Formula & System & Method & Remark & Result \\
\hline
the reaction H2O* + Cl* → HCl* + OH* on Al-terminated Al3Ti(110) & - & rev-vdW-DF2 & - & r(O···H) of the scissile bond in the transition structure 1.38 angstrom; H-Cl separation at the saddle point for the nascent bond 1.47 angstrom; modulus of the imaginary harmonic frequency of the transition structure on a rigid slab 305 cm⁻¹; net charge on the adsorbate at the saddle point (Bader partitioning) -0.97 e; ZPE difference between transition state and initial state -0.12 eV \\
perovskite CaTiO3 with 6 Zr for Ti in 8 formula units & one quasi-random cell, stress-free, space group P21, pseudocubic axes a ≤ b ≤ c, single domain at 0 K and fixed strain & r²SCAN+rVV10 with PBEsol's Born charges and ε∞ & this method missed its lab check; the cell is polar, so this may be a frozen ferroelectric's response; r2SCAN+rVV10 overestimates undoped CaTiO3's permittivity & average static dielectric constant 41.1; a-axis static dielectric constant 39.0; static relative permittivity along the b axis 41.8; ε$_{c}$(0) 42.4 \\